DFT results

Compound; Space group; System; Method; Result
Fe1 Hf2 Ir1; #225; point defect Co_Fe, 1 in 8; r2SCAN; "a-axis length 6.431 Å; average distance from the dopant site to its 8 nearest neighbors 2.796 Å; volume change per atom 0.067 %"
Ag1 Au2 Ba8 P1; #10; -; PBEsol; "a-axis length 7.539 Å; unit cell dimension b 9.399 Å; c lattice constant 7.797 Å"
Al1 Ga1 Sb2; #160; point defect Zn_Ga (site 2 of 2), 1 in 8; r2SCAN; "a-axis length 4.342 Å; c lattice constant 42.74 Å; average distance from the dopant site to its 4 nearest neighbors 2.624 Å; volume change per atom -0.278 %"
Ge2 Nb5 Sn1; #69; point defect W_Nb (site 2 of 3), 1 in 20; r2SCAN; "a-axis length 9.628 Å; unit cell dimension b 9.639 Å; c lattice constant 12.12 Å; average distance from the dopant site to its 11 nearest neighbors 2.955 Å; volume change per atom -0.554 %"